DFT results

r2SCAN+rVV10 with HSE06 band edges predicts that S-site Sb in ordered GeSe0.25S0.75 in P-1 (ordered alloy, Wyckoff position 2i, coordinated by 3 Ge at an average distance of 2.44 Å) (remark: such peaks were too low in GaN; this method missed its lab check on levels) has a peak emission energy E_em for electron capture at charge 0 (if radiative) of 1.13 eV.